Within HISS, the Sc_Zr defect in K₂Li₂ZrTe₄ (C222) (1 in 4) is found to have a calculated largest eigenvalue gap in the neighborhood of the Fermi level of 2.263 eV and a largest local magnetic moment (spin contribution) of 0.189 Bohr magnetons. Within GGA-PBEsol, the (001) surface of MgB₂C₂ (Pnnm) (5.5 Å film) is found to have a VBM depth below vacuum of 5.12 eV. Within SG4, a neutral In vacancy (site 2 of 2) in Pd15CuIn4 (P4/mmm) (40-atom cell, from the pure elements) (remark: doubtful: it includes the strain energy of another functional's geometry) is found to have a formation energy of 3.91 eV. The Zn_In defect in ordered In₀.₁₂₅Al₀.₈₇₅As (Pmm2) (1 in 4) was studied in GGA-PBEsol, where its energy of substitution equals 0.55 eV.